DFT results

pristine p(2×2)-reconstructed Si(100) with buckled dimers, Si atom (bonded to O and 3 C) of intact adsorbed SiMe3(OH), surface coverage 0.85 nm⁻² by r2SCAN ΔSCF on r2SCAN+rVV10 geometries (remark: its lab check passed, but had no case like this; at best metastable, as a reacted form is lower) -> core-level Si 2p3/2 binding energy (from the vacuum level of the adsorbate-free surface, calibrated to one measured line) 107.08 eV, core-level Si 2p3/2 binding-energy shift (relative to the substrate's own line) 2.84 eV, initial-state part of the Si 2p3/2 shift (relative to the substrate's own line) 1.02 eV, final-state (screening) part of the Si 2p3/2 shift (relative to the substrate's own line) 1.82 eV
silanol-terminated SiO2 (α-cristobalite, (101) face) with 4.9 single ≡Si–OH sites per nm², surface Si atom (bonded to 3 O, and to O of the adsorbate; 1.9 Å below the adsorbate-free surface's top heavy atom) beside reacted butanal (turned into C4H9O2 (with OH from the slab, on Si)), surface coverage 0.61 nm⁻² by HSE06 ΔSCF on r2SCAN+rVV10 geometries (remark: its lab check passed, but had no case like this; other products may be lower) -> core-level Si 2p3/2 binding energy (from the vacuum level of the adsorbate-free surface, calibrated to one measured line) 108.48 eV, core-level Si 2p3/2 binding-energy shift (relative to the substrate's own line) -0.21 eV